First-principles data

- pristine Ru(0001), surface Ru atom (bonded to H and 9 Ru; level with the adsorbate-free surface's top heavy atom; one of 2 alike) beside the adsorbed product of the step EtSH → SEt* + H* (EtSH dissociates at a bond to H), at a coverage of 0.99/nm²: PBEsol ΔSCF on r2SCAN+rVV10 geometries (remark: its lab check passed, but had no case like this; the product may have lower forms) Ru 3d5/2 core-electron binding energy (CEBE) from EF on a scale anchored to one measured line 279.69 eV, Ru 3d5/2 relative binding energy (substrate line set to zero) -0.30 eV
- an isolated pair of neutral H and Mn atoms, lowest electronic state found, head-on collision, by centre-of-mass energy: scalar-relativistic MP2 (remark: not checked against measurements; less sure, as one determinant describes the pair poorly) distance of closest approach at 1 eV 1.192 Å, distance of closest approach at 3 eV 1.053 Å